Relaxed structures from a DFT study of interstitial H in amorphous Ga-Sn-Zn oxide (Ga:Sn:Zn = 1:2:4)

They can include metastable forms and reference structures, such as a clean host or a free molecule. Learned potentials proposed many of the starting structures, and made any amorphous part.

A periodic cell (Ga10HO95Sn20Zn40, charge -1), relaxed in r2SCAN:
166
Lattice="12.7073 0 0 0 12.7073 0 0 0 12.7073" pbc="T T T"
O 9.431 3.482 0.116
O 2.941 12.226 0.23
O 7.495 1.413 0.285
O 10.746 6.006 0.403
O 9.573 11.453 0.424
Sn 1.191 3.249 0.484
Ga 3.146 8.637 0.595
Zn 4.435 2.751 0.679
O 9.947 8.783 0.664
O 5.991 3.944 0.757
Sn 8.873 6.505 0.829
Zn 0.466 8.163 0.829
Sn 8.236 9.916 0.929
O 7.383 7.919 1.156
O 6.575 10.97 1.201
Zn 10.666 2.29 1.276
O 1.708 9.695 1.27
Sn 7.861 3.082 1.407
O 1.086 5.099 1.365
Ga 11.205 11.691 1.382
O 4.991 0.957 1.597
O 2.552 2.3 1.84
O 12.488 2.564 1.775
O 3.44 7.225 1.773
Zn 11.972 5.596 1.915
O 8.268 4.973 1.964
Sn 3.133 0.284 2.106
O 12.253 7.528 2.308
O 10.972 0.416 2.446
O 11.907 10.373 2.443
Zn 5.249 10.563 2.538
Zn 5.617 4.561 2.634
O 1.111 12.575 2.618
O 9.396 2.568 2.731
Zn 2.194 5.965 2.749
Sn 10.657 8.716 2.706
O 9.361 7.093 2.841
Ga 1.258 10.677 2.823
O 8.816 9.818 2.902
O 3.347 11.129 2.887
O 6.605 2.886 3.011
Zn 4.822 7.377 3.049
Ga 12.642 1.247 3.127
O 7.91 0.162 3.23
O 3.697 4.616 3.223
Zn 7.599 7.87 3.248
Sn 6.014 1.022 3.414
O 6.306 6.161 3.437
O 5.991 8.99 3.528
Zn 9.459 5.1 3.575
Sn 2.836 2.981 3.838
O 11.418 5.078 3.759
O 3.79 1.219 3.895
Sn 9.566 0.93 3.966
O 5.706 11.838 4
Zn 7.758 11.07 4.074
O 0.95 2.477 4.284
O 1.386 6.528 4.376
O 1.225 9.878 4.43
O 11.07 8.51 4.647
O 11.436 1.434 4.691
Zn 12.209 6.856 4.697
Zn 11.935 3.513 4.802
O 4.076 7.661 4.807
Zn 2.208 8.207 4.771
Zn 3.999 11.772 4.928
O 8.446 4.768 5.168
Ga 6.866 5.641 5.162
O 9.627 11.701 5.246
O 5.963 1.684 5.341
O 2.244 12.366 5.509
Sn 5.71 8.897 5.594
Zn 10.887 10.12 5.563
O 8.897 1.737 5.652
O 7.399 10.114 5.747
O 7.104 7.367 5.814
Zn 1.689 1.415 5.99
O 2.945 2.997 5.952
O 5.424 4.886 6.007
Zn 4.065 6.253 6.116
O 4.37 10.283 6.099
Zn 4.87 3.048 6.212
Sn 1.431 10.735 6.299
Zn 11.371 0.408 6.441
Zn 9.257 3.602 6.459
O 11.16 3.899 6.528
O 12.197 11.2 6.622
O 2.025 8.852 6.653
Sn 7.265 1.579 6.837
O 12.227 6.887 6.79
Sn 8.547 11.133 7.062
O 0.24 1.286 7.223
O 4.976 7.797 7.3
O 2.713 5.798 7.434
Zn 1.278 7.215 7.448
O 10.091 9.78 7.493
O 7.062 12.461 7.479
Ga 11.398 5.392 7.573
Zn 3.709 9.231 7.735
Zn 2.578 3.868 7.781
Zn 6.692 7.041 7.786
O 5.744 2.396 7.866
O 10.07 12.476 7.894
O 8.456 2.704 8.012
O 9.921 6.401 8.045
Zn 10.983 8.045 8.076
O 1.9 11.321 8.12
Zn 12.548 2.72 8.454
O 0.048 4.632 8.571
O 7.208 5.299 8.627
O 7.64 10.414 8.728
Sn 11.402 11.026 8.713
Zn 1.375 0.53 8.762
Ga 6.135 3.843 8.918
Zn 9.474 1.344 9.01
O 1.897 2.593 9.049
O 4.305 4.251 9.049
O 12.324 9.232 8.968
Zn 6.038 11.478 9.02
O 2.242 7.916 9.068
O 4.502 10.311 9.149
Sn 3.719 6.369 9.224
O 7.508 7.736 9.365
O 11.114 2.19 9.641
Ga 2.922 11.028 9.633
O 12.528 12.333 9.689
Sn 8.748 6.139 9.756
O 2.878 0.097 9.98
Sn 8.535 9.309 10.065
O 10.171 4.856 10.213
Ga 0.482 5.094 10.288
O 12.539 6.779 10.316
O 10.076 10.65 10.283
Zn 3.169 3.383 10.448
O 2.295 5.312 10.431
O 9.84 7.816 10.431
Sn 0.922 8.487 10.435
O 8.294 0.878 10.47
O 6.623 3.355 10.647
O 5.816 12.27 10.836
O 1.959 10.151 10.933
H 4.878 6.625 11.036
Sn 6.488 1.417 11.227
Sn 10.623 3.272 11.247
Zn 12.363 0.579 11.34
O 4.449 1.923 11.544
Ga 2.969 0.795 11.61
Zn 11.177 7.137 11.644
O 12.548 3.964 11.665
O 7.932 6.096 11.745
O 7.429 9.591 11.717
Zn 6.39 4.899 11.848
O 12.304 8.835 11.95
Zn 10.962 10.187 11.914
O 1.312 1.601 11.963
O 5.034 6.397 11.991
Zn 9.1 0.391 12.159
O 10.827 1.396 12.203
O 1.992 7.611 12.222
Zn 5.654 10.957 12.183
Zn 2.862 5.851 12.372
Zn 6.119 8.028 12.382
O 3.01 3.914 12.478
Zn 1.393 11.071 12.528
O 12.277 11.665 12.59
O 4.678 9.34 12.697

A periodic cell (Ga10HO95Sn20Zn40, charge -1), relaxed in HSE06:
166
Lattice="12.7073 0 0 0 12.7073 0 0 0 12.7073" pbc="T T T"
O 9.425 3.471 0.114
O 2.915 12.242 0.248
O 7.477 1.427 0.28
O 10.727 6.025 0.406
O 9.565 11.478 0.436
Sn 1.191 3.243 0.487
Ga 3.154 8.627 0.599
Zn 4.434 2.743 0.679
O 9.985 8.848 0.665
O 5.994 3.937 0.763
Sn 8.855 6.464 0.824
Zn 0.477 8.187 0.826
Sn 8.258 9.923 0.922
O 7.422 7.918 1.128
O 6.593 10.949 1.199
Zn 10.671 2.285 1.275
O 1.724 9.698 1.282
Sn 7.858 3.075 1.409
O 1.083 5.079 1.374
Ga 11.199 11.688 1.387
O 4.986 0.946 1.617
O 2.552 2.291 1.838
O 12.494 2.55 1.77
O 3.447 7.234 1.788
Zn 11.974 5.608 1.908
O 8.273 4.955 1.97
Sn 3.134 0.283 2.116
O 12.247 7.537 2.287
O 11.911 10.375 2.443
O 10.977 0.407 2.457
Zn 5.264 10.57 2.545
Zn 5.621 4.55 2.646
O 1.119 12.577 2.64
O 9.385 2.538 2.709
Zn 2.203 5.958 2.747
Sn 10.662 8.717 2.685
O 9.366 7.097 2.808
Ga 1.259 10.684 2.829
O 8.817 9.806 2.893
O 3.354 11.139 2.886
O 6.603 2.866 2.999
Ga 12.639 1.243 3.126
Zn 4.828 7.378 3.067
O 7.914 0.159 3.243
O 3.69 4.586 3.222
Zn 7.609 7.89 3.218
Sn 6.021 1.011 3.411
O 6.314 6.161 3.428
O 5.999 8.991 3.535
Zn 9.461 5.136 3.587
Sn 2.829 2.963 3.831
O 11.418 5.084 3.751
O 3.782 1.219 3.892
Sn 9.566 0.933 3.959
O 5.712 11.843 3.999
Zn 7.777 11.066 4.082
O 0.95 2.477 4.279
O 1.388 6.56 4.361
O 1.239 9.899 4.439
O 11.067 8.52 4.621
O 11.429 1.433 4.684
Zn 12.211 6.866 4.686
Zn 11.937 3.52 4.797
O 4.091 7.67 4.819
Zn 2.227 8.225 4.774
Zn 4.003 11.762 4.928
O 8.446 4.784 5.168
Ga 6.872 5.657 5.155
O 5.971 1.675 5.328
O 9.619 11.703 5.254
O 2.257 12.358 5.54
O 8.88 1.74 5.626
Sn 5.729 8.894 5.593
Zn 10.879 10.125 5.552
O 7.107 7.37 5.82
O 7.407 10.114 5.76
O 2.954 2.994 5.936
Zn 1.691 1.414 5.989
O 5.434 4.896 5.99
Zn 4.086 6.267 6.138
O 4.402 10.276 6.09
Zn 4.885 3.055 6.181
Sn 1.425 10.74 6.308
Zn 11.378 0.401 6.442
Zn 9.258 3.594 6.443
O 11.153 3.922 6.513
O 12.199 11.19 6.625
O 2.031 8.87 6.658
Sn 7.266 1.571 6.822
O 12.224 6.887 6.79
Sn 8.553 11.133 7.065
O 0.239 1.29 7.221
O 4.995 7.812 7.295
O 2.714 5.799 7.434
Zn 1.282 7.223 7.439
O 10.092 9.785 7.484
O 7.084 12.465 7.476
Ga 11.394 5.395 7.574
Zn 3.732 9.245 7.72
O 5.757 2.413 7.834
Zn 2.601 3.857 7.774
Zn 6.692 7.039 7.799
O 10.07 12.461 7.895
O 8.456 2.683 7.986
Zn 10.983 8.05 8.047
O 9.929 6.403 8.072
O 1.895 11.314 8.124
Zn 12.552 2.713 8.477
O 0.019 4.632 8.588
O 7.2 5.301 8.662
O 7.657 10.421 8.733
Sn 11.393 11.018 8.711
Zn 1.361 0.513 8.764
Ga 6.123 3.841 8.912
Zn 9.463 1.342 9.015
O 1.886 2.589 9.039
O 4.293 4.237 9.043
O 12.314 9.234 8.973
Zn 6.045 11.477 9.024
O 2.22 7.904 9.075
O 4.492 10.327 9.144
Sn 3.693 6.362 9.228
O 7.52 7.739 9.368
O 11.094 2.205 9.65
Ga 2.913 11.026 9.637
O 12.5 12.331 9.684
Sn 8.745 6.143 9.769
O 2.854 0.087 10.001
Sn 8.534 9.309 10.068
O 10.138 4.848 10.235
Ga 0.464 5.096 10.295
O 12.54 6.782 10.342
O 10.08 10.627 10.275
Zn 3.15 3.376 10.442
O 2.278 5.301 10.426
Sn 0.914 8.487 10.43
O 8.277 0.886 10.478
O 9.808 7.814 10.464
O 6.585 3.333 10.639
O 5.821 12.275 10.84
O 1.95 10.142 10.927
H 4.89 6.622 11.033
Sn 6.479 1.414 11.232
Zn 12.355 0.572 11.349
Sn 10.622 3.278 11.255
Ga 2.955 0.793 11.623
O 4.443 1.903 11.557
O 12.537 3.964 11.674
O 7.926 6.074 11.749
Zn 11.169 7.161 11.652
O 7.445 9.601 11.717
Zn 6.38 4.882 11.845
O 12.318 8.842 11.942
Zn 10.963 10.19 11.918
O 1.305 1.614 11.96
O 5.039 6.397 11.979
Zn 9.09 0.41 12.165
O 10.822 1.406 12.199
O 2.001 7.612 12.227
Zn 5.679 10.946 12.181
Zn 2.856 5.845 12.348
Zn 6.122 8.03 12.386
O 2.995 3.906 12.474
Zn 1.393 11.056 12.531
O 12.273 11.663 12.599
O 4.681 9.335 12.7

A periodic cell (Ga10HO95Sn20Zn40, charge -1), relaxed in r2SCAN:
166
Lattice="12.7073 0 0 0 12.7073 0 0 0 12.7073" pbc="T T T"
O 9.43 3.51 0.052
O 3.012 3.998 0.072
O 7.468 1.426 0.265
O 2.868 12.237 0.267
O 10.709 6.076 0.385
Sn 1.169 3.285 0.532
O 5.944 4.088 0.6
Sn 8.779 6.478 0.595
O 9.604 11.627 0.554
Zn 4.446 2.798 0.654
O 10.075 9.001 0.706
O 4.561 9.252 0.729
Zn 0.309 8.039 0.848
O 7.355 7.981 0.765
Sn 8.297 10.041 0.813
Ga 2.963 8.517 0.885
O 6.575 11.013 0.99
Zn 10.593 2.276 1.226
Sn 7.783 3.159 1.275
O 1.512 9.616 1.389
O 0.897 5.077 1.474
Ga 11.215 11.693 1.479
O 4.847 1.039 1.555
O 12.396 2.589 1.75
O 2.363 2.242 1.935
O 8.196 5.034 1.862
Zn 11.806 5.59 1.949
O 3.307 7.053 1.956
Sn 3.009 0.277 2.133
Zn 5.113 10.493 2.196
O 12.161 7.521 2.417
O 10.93 0.481 2.47
Zn 5.525 4.61 2.529
O 9.299 2.632 2.651
O 9.231 7.147 2.669
Sn 10.55 8.74 2.726
O 11.826 10.429 2.669
O 1.002 12.564 2.724
Zn 2.059 5.825 2.826
Zn 7.427 7.879 2.828
O 8.684 9.829 2.835
O 6.5 2.922 2.872
Ga 1.161 10.652 2.948
O 3.199 11.119 2.922
Ga 12.583 1.317 3.124
Zn 4.665 7.349 3.207
O 7.829 0.254 3.292
Sn 5.905 1.06 3.341
O 3.667 4.578 3.282
O 6.246 6.2 3.403
O 5.919 8.979 3.403
Zn 9.345 5.217 3.491
Sn 2.768 2.95 3.844
O 11.3 5.134 3.822
O 5.628 11.789 3.765
Sn 9.499 1.056 3.94
O 3.72 1.177 3.901
Zn 7.618 11.122 3.871
O 0.873 2.489 4.325
O 1.39 6.517 4.472
Zn 12.215 6.93 4.643
O 1.253 9.812 4.564
O 11.333 1.575 4.694
O 10.947 8.49 4.686
Zn 11.819 3.551 4.79
Zn 3.994 11.674 4.825
Zn 2.261 8.141 4.917
Ga 6.798 5.721 5.129
O 4.183 7.687 5.076
O 8.42 4.936 5.16
O 5.818 1.737 5.274
O 9.79 11.858 5.273
Sn 5.875 9.049 5.41
Zn 10.961 10.172 5.496
O 8.782 1.895 5.617
O 7.545 10.207 5.606
O 2.356 12.31 5.635
O 2.844 3.018 5.942
Zn 1.688 1.351 5.991
O 5.451 4.889 6.032
O 6.907 7.419 5.96
O 4.541 10.264 6.149
Zn 11.33 0.35 6.33
Zn 4.737 3.113 6.263
Zn 4.139 6.241 6.363
Sn 1.5 10.701 6.409
Zn 9.128 3.733 6.478
O 11.079 3.944 6.614
O 12.258 11.2 6.604
Sn 7.132 1.612 6.735
O 12.403 6.913 6.816
O 2.18 8.837 6.812
Sn 8.656 11.21 7.001
O 0.186 1.301 7.178
O 7.102 12.497 7.387
O 10.19 9.83 7.494
Zn 2.103 3.906 7.637
Ga 11.517 5.471 7.604
O 2.757 5.703 7.612
Zn 1.434 7.2 7.606
Zn 3.923 9.104 7.776
O 5.664 2.482 7.862
Zn 6.763 7.028 7.853
Zn 11.165 8.15 7.921
O 10.115 12.506 7.901
O 8.265 2.744 8.01
O 4.853 7.348 8.035
Zn 11.996 2.718 8.059
O 10.107 6.523 8.11
O 1.723 11.355 8.239
O 0.174 4.468 8.465
O 7.512 5.311 8.521
O 7.723 10.462 8.628
Sn 11.592 11.085 8.706
Zn 1.364 0.717 8.834
O 2.221 2.537 8.916
Ga 6.608 3.743 8.864
O 12.505 9.229 8.946
Zn 6.097 11.507 8.948
Zn 9.322 1.267 9.003
O 4.477 10.444 9.001
O 2.507 7.827 9.29
O 7.679 7.83 9.293
O 10.815 2.38 9.483
O 4.921 4.572 9.505
Sn 3.846 6.286 9.466
Ga 2.909 11.071 9.628
O 12.503 12.539 9.711
Sn 8.853 6.222 9.77
O 2.828 0.112 10.046
Sn 8.734 9.399 9.955
Zn 3.546 3.246 10.121
Ga 0.65 4.937 10.21
O 0.055 6.667 10.157
O 10.331 10.635 10.242
O 10.394 5.074 10.34
O 2.463 5.079 10.425
O 8.256 0.68 10.454
Sn 1.03 8.436 10.494
O 6.857 3.22 10.629
O 9.809 7.826 10.684
O 5.703 12.287 10.73
H 5.522 9.287 11.024
O 2.014 10.131 10.961
Sn 6.486 1.344 11.207
Sn 10.65 3.324 11.211
O 4.727 6.522 11.419
Zn 11.304 6.846 11.434
Zn 12.438 0.516 11.495
O 4.43 1.993 11.481
Zn 6.093 4.942 11.518
O 12.603 3.954 11.61
O 7.849 5.906 11.58
O 7.896 10.123 11.562
Ga 2.967 0.821 11.662
Zn 5.936 10.718 11.845
O 12.32 8.669 11.896
O 1.323 1.639 12.013
Zn 11.027 10.091 11.957
Zn 9.131 0.385 12.129
O 10.854 1.446 12.111
Zn 5.699 8.113 12.196
O 1.974 7.535 12.323
Zn 3.006 5.845 12.37
Zn 1.435 10.974 12.597
O 12.302 11.585 12.679

A periodic cell (Ga10HO95Sn20Zn40, charge -1), relaxed in HSE06:
166
Lattice="12.7073 0 0 0 12.7073 0 0 0 12.7073" pbc="T T T"
O 9.419 3.498 0.044
O 2.996 4 0.1
O 7.447 1.447 0.255
O 2.852 12.257 0.28
O 10.69 6.092 0.391
Sn 1.165 3.279 0.544
Zn 4.45 2.802 0.643
O 5.955 4.087 0.612
Sn 8.771 6.459 0.608
O 9.596 11.637 0.552
O 10.09 9.029 0.708
O 4.569 9.223 0.736
O 7.38 7.976 0.761
Sn 8.314 10.041 0.808
Zn 0.316 8.072 0.854
Ga 2.968 8.505 0.902
O 6.591 10.992 0.988
Zn 10.596 2.266 1.219
Sn 7.784 3.156 1.28
O 1.53 9.624 1.395
O 0.888 5.048 1.502
Ga 11.208 11.686 1.471
O 4.84 1.041 1.571
O 12.398 2.565 1.743
O 2.351 2.223 1.939
O 8.209 5.022 1.87
Zn 11.807 5.602 1.948
O 3.292 7.079 2.011
Sn 3.012 0.276 2.142
Zn 5.122 10.487 2.19
O 12.151 7.529 2.404
O 10.931 0.462 2.479
O 9.289 2.597 2.626
Zn 5.533 4.596 2.555
O 11.832 10.421 2.65
O 9.235 7.156 2.66
Sn 10.554 8.743 2.714
O 1.01 12.561 2.739
Zn 2.06 5.818 2.838
Zn 7.432 7.893 2.813
O 8.694 9.828 2.822
O 6.503 2.902 2.863
O 3.207 11.126 2.918
Ga 1.163 10.658 2.951
Ga 12.581 1.306 3.12
Zn 4.677 7.351 3.233
O 7.831 0.251 3.313
Sn 5.91 1.05 3.338
O 3.658 4.546 3.281
O 6.253 6.2 3.409
O 5.933 8.982 3.421
Zn 9.343 5.261 3.514
Sn 2.759 2.929 3.837
O 11.295 5.135 3.821
O 5.631 11.793 3.759
Sn 9.5 1.057 3.931
O 3.718 1.175 3.9
Zn 7.629 11.115 3.875
O 0.871 2.483 4.317
O 1.385 6.54 4.476
Zn 12.21 6.935 4.641
O 1.265 9.834 4.571
O 11.325 1.571 4.679
O 10.948 8.5 4.664
Zn 11.823 3.549 4.786
Zn 3.999 11.665 4.828
Zn 2.267 8.156 4.92
Ga 6.798 5.737 5.14
O 4.191 7.703 5.094
O 8.416 4.953 5.17
O 5.833 1.729 5.26
O 9.788 11.855 5.29
Sn 5.892 9.052 5.414
Zn 10.95 10.164 5.51
O 8.778 1.897 5.598
O 7.552 10.208 5.616
O 2.365 12.303 5.653
O 2.847 3.014 5.922
Zn 1.691 1.349 5.994
O 5.448 4.893 6.016
O 6.894 7.426 5.981
Zn 4.745 3.108 6.238
O 4.571 10.259 6.155
Zn 11.326 0.338 6.327
Zn 4.147 6.245 6.372
Sn 1.496 10.709 6.416
Zn 9.138 3.729 6.464
O 11.088 3.946 6.611
O 12.261 11.185 6.622
Sn 7.139 1.609 6.719
O 12.395 6.916 6.833
O 2.179 8.857 6.819
Sn 8.662 11.211 7.006
O 0.174 1.301 7.167
O 7.127 12.506 7.381
O 10.189 9.829 7.495
Zn 2.101 3.91 7.62
Ga 11.521 5.468 7.602
O 2.745 5.71 7.603
Zn 1.432 7.213 7.604
O 5.676 2.476 7.833
Zn 3.931 9.111 7.775
Zn 6.748 7.031 7.88
O 10.112 12.496 7.906
O 8.255 2.745 7.986
Zn 11.157 8.141 7.958
Zn 11.999 2.717 8.069
O 10.107 6.502 8.118
O 4.839 7.345 8.052
O 1.741 11.36 8.236
O 0.166 4.47 8.477
O 7.503 5.317 8.552
O 7.731 10.466 8.626
Sn 11.58 11.077 8.704
Zn 1.362 0.694 8.827
Ga 6.591 3.748 8.844
O 2.224 2.516 8.874
Zn 6.095 11.51 8.938
Zn 9.32 1.277 8.999
O 12.503 9.235 8.964
O 4.472 10.45 9.006
O 2.494 7.804 9.304
O 7.682 7.833 9.305
O 4.884 4.56 9.427
O 10.802 2.405 9.49
Sn 3.829 6.267 9.453
Ga 2.906 11.069 9.635
O 12.489 12.524 9.701
Sn 8.855 6.23 9.771
Sn 8.726 9.402 9.953
O 2.81 0.101 10.071
Zn 3.556 3.216 10.068
Ga 0.643 4.937 10.219
O 0.061 6.665 10.184
O 10.322 10.626 10.229
O 2.458 5.061 10.418
O 10.374 5.08 10.366
O 8.251 0.72 10.459
Sn 1.03 8.431 10.5
O 6.805 3.229 10.611
O 9.829 7.842 10.629
O 5.726 12.308 10.723
H 5.538 9.297 11.018
O 2.012 10.119 10.959
Sn 6.484 1.36 11.202
Sn 10.65 3.334 11.217
O 4.731 6.497 11.391
Zn 11.289 6.858 11.437
Zn 12.43 0.517 11.488
O 4.421 1.99 11.476
Zn 6.115 4.946 11.533
O 12.596 3.954 11.618
O 7.863 5.923 11.585
O 7.91 10.109 11.565
Ga 2.953 0.832 11.672
Zn 5.961 10.739 11.84
O 12.331 8.67 11.895
Zn 11.038 10.094 11.939
O 1.315 1.655 12.01
Zn 9.122 0.402 12.129
O 10.85 1.457 12.1
Zn 5.696 8.11 12.187
Zn 3.001 5.832 12.335
O 1.986 7.532 12.336
Zn 1.441 10.97 12.597
O 12.302 11.587 12.677

A periodic cell (Ga10HO95Sn20Zn40, charge -1), relaxed in r2SCAN:
166
Lattice="12.7073 0 0 0 12.7073 0 0 0 12.7073" pbc="T T T"
O 9.449 3.556 0.084
O 2.976 4.134 0.129
O 2.798 12.287 0.309
O 10.697 6.048 0.367
O 9.563 11.437 0.363
Sn 1.155 3.333 0.538
O 4.633 9.333 0.525
Zn 6.318 12.674 0.48
O 7.83 1.283 0.607
Zn 4.408 2.847 0.561
O 5.96 4.042 0.564
Sn 8.775 6.453 0.646
O 9.96 8.811 0.611
Sn 8.208 9.889 0.742
Zn 0.36 8.068 0.833
Ga 3.038 8.586 0.775
O 7.306 7.903 0.897
Zn 10.584 2.283 1.238
Sn 7.819 3.124 1.314
O 1.561 9.645 1.352
O 6.733 11.066 1.407
Ga 11.125 11.662 1.397
O 4.959 0.896 1.591
O 0.865 5.056 1.567
O 12.415 2.547 1.74
O 2.495 2.242 1.841
O 8.134 5.012 1.891
Zn 11.777 5.608 1.955
O 3.318 7.191 1.963
Sn 3.031 0.248 2.177
Zn 5.04 10.405 2.187
O 10.87 0.454 2.399
O 12.177 7.526 2.371
Zn 5.564 4.636 2.481
O 11.81 10.394 2.55
O 9.262 7.07 2.712
Sn 10.54 8.693 2.682
O 1.024 12.543 2.749
O 9.387 2.747 2.771
Zn 2.084 5.903 2.786
O 8.74 9.776 2.764
O 6.467 2.918 2.86
Zn 7.472 7.843 2.923
Ga 1.121 10.63 2.91
O 3.251 11.082 2.937
Ga 12.576 1.276 3.094
O 3.689 4.638 3.24
Zn 4.671 7.377 3.238
O 7.82 0.291 3.401
O 6.232 6.215 3.419
O 5.933 9 3.42
Sn 5.911 1.087 3.47
Zn 9.36 5.038 3.495
Zn 7.569 11.087 3.685
Sn 2.783 3.007 3.782
O 11.324 5.131 3.845
O 3.747 1.233 3.881
O 5.618 11.821 3.887
Sn 9.529 1.065 3.953
O 0.917 2.47 4.26
O 1.412 6.558 4.46
O 11.395 1.543 4.648
O 10.993 8.49 4.641
O 1.221 9.858 4.56
Zn 12.217 6.913 4.65
Zn 11.856 3.528 4.767
Zn 2.241 8.194 4.889
Zn 4.045 11.667 4.931
Ga 6.813 5.721 5.125
O 4.19 7.818 5.096
O 8.411 4.898 5.179
O 9.906 11.872 5.228
O 5.838 1.88 5.306
Sn 5.942 9.08 5.438
O 7.672 10.126 5.449
Zn 11.036 10.153 5.469
O 8.86 1.923 5.639
O 2.397 12.318 5.631
O 2.847 3.069 5.886
Zn 1.724 1.387 5.956
O 5.427 4.983 6.038
O 6.93 7.416 5.957
Zn 4.727 3.22 6.244
Zn 11.364 0.334 6.319
Zn 4.105 6.323 6.336
O 4.783 10.348 6.421
Sn 1.495 10.729 6.425
Zn 9.169 3.744 6.515
O 11.124 3.922 6.609
O 12.274 11.194 6.645
Sn 7.187 1.633 6.717
O 12.405 6.921 6.832
O 2.201 8.87 6.794
Sn 8.689 11.188 6.865
O 7.096 12.423 6.925
O 0.216 1.296 7.151
O 10.185 9.816 7.444
Zn 2.102 3.914 7.619
Ga 11.531 5.462 7.595
O 2.77 5.705 7.603
Zn 1.44 7.204 7.582
O 5.684 2.576 7.802
Zn 6.729 6.927 7.817
Zn 3.874 9.077 7.874
O 10.085 12.499 7.863
O 8.29 2.703 8.045
O 4.842 7.341 8.028
Zn 11.114 8.129 7.994
Zn 12.033 2.7 8.076
O 10.079 6.482 8.059
O 1.918 11.38 8.213
Zn 5.859 11.339 8.269
O 0.184 4.472 8.486
O 7.528 5.261 8.531
O 7.645 10.484 8.483
H 5.245 1.139 8.62
Sn 11.444 11.064 8.716
Zn 1.389 0.641 8.787
O 2.281 2.482 8.818
Ga 6.656 3.693 8.934
Zn 9.356 1.241 9.046
O 12.446 9.267 8.972
O 5.503 0.372 9.174
O 4.52 10.276 9.226
O 2.466 7.824 9.268
O 7.563 7.793 9.275
O 10.841 2.386 9.504
Sn 3.863 6.307 9.474
O 4.982 4.602 9.651
Sn 8.84 6.247 9.749
Ga 2.961 11.045 9.711
O 12.466 12.479 9.657
Sn 8.499 9.425 9.937
Zn 3.495 3.265 10.103
O 2.707 0.056 10.159
Ga 0.633 4.994 10.225
O 0.004 6.704 10.165
O 10.114 10.643 10.239
O 10.371 5.098 10.33
O 8.275 0.504 10.401
O 2.461 5.095 10.401
O 9.81 7.908 10.496
Sn 0.99 8.459 10.483
O 6.83 3.013 10.634
Sn 6.351 1.042 10.916
O 1.993 10.114 10.994
Sn 10.652 3.366 11.226
Zn 12.367 0.52 11.42
O 4.745 6.722 11.368
Zn 11.228 6.926 11.444
O 4.206 2.056 11.477
Zn 6.128 4.883 11.484
O 12.589 4.03 11.634
O 7.846 5.936 11.585
O 7.388 9.639 11.584
Ga 2.808 0.888 11.712
O 12.286 8.696 11.904
Zn 10.923 10.049 11.902
O 1.183 1.699 12.004
Zn 9.144 0.407 12.099
O 10.831 1.472 12.1
Zn 5.869 8.253 12.124
Zn 3.066 5.929 12.326
O 1.971 7.564 12.305
Zn 1.374 11.018 12.582
O 12.239 11.596 12.617
